Crystal; Symmetry; System; Theory; Remark; Core-level Te 3d binding-energy shift (relative to the perfect crystal) [eV]; Final-state (screening) part of the Te 3d shift (relative to the perfect crystal) [eV]
zinc-blende CdTe; F-43m; Ru on Cd's site, charge +2, atom: Te with 1 Ru at 2.55 Å and 3 Cd at 2.98 Å, 2.6 Å from the defect; r2SCAN ΔSCF; "such values missed their lab check, which had only other elements; less sure, as charge may have moved towards the hole"; 0.87; -0.28